With DFT (LDA), we obtain for Ga1 Pd2 Si1 (P4/mmm) (remark: doubtful: it includes the strain energy of another functional's geometry) a ΔH_f of -0.48 eV atom⁻¹.

With PBEsol0, we obtain for Al1 Lu1 O8 Ta2 (Cmmm) (lattice fixed to that of ScAlTa₂O₈) a theoretical min. direct gap of 4.807 eV.

With DFT-PBEsol, we obtain for PbSe2 (Pa-3) (remark: without LO-TO splitting) a highest phonon wavenumber at q = 0 (without LO–TO splitting) of 265 1/cm.

With DFT-PBEsol, we obtain for C2 Nb1 Si2 W3 (P3m1) a N(E) within ~0.2 eV of E_F of 0.477 states/eV per atom, a Hill shear modulus of 107.4 GPa, a Young's modulus (Voigt–Reuss–Hill average) of 282.8 GPa, an elastic stiffness coefficient c11 of 351.7 GPa, an elastic stiffness coefficient c12 of 172.1 GPa and an elastic stiffness coefficient c13 of 231.1 GPa.